First-principles data

compound; system; method; remark; min. d(Sb–Sb), intracluster [Å]; shortest bond length to surface O [Å]; cluster net charge from Bader analysis [e]; cluster net spin magnetic moment from Hirshfeld analysis [μB]; cluster adhesion energy referenced to the unrelaxed gas-phase cluster in its supported shape (positive means bound) [eV]
antimony cluster (n = 3) on a bare MgO(100) substrate; lowest-energy 2D structure, lying flat; r2SCAN+rVV10; the flat form isn't level; 2.75; 2.23; -0.18; 0.9; 1.29